At the DFT-PBE level, Ni2Pt2SiGe3 [Pm] (uniaxial strain ∥ [001]: +0.5%) shows a D(E) averaged from about 0.2 eV below to about 0.2 eV above E_F of 0.397 states/eV per atom, an energy relative to the unstrained structure of 0.190 meV per atom and a uniaxial tensile stress (negative in compression) of 0.595 GPa.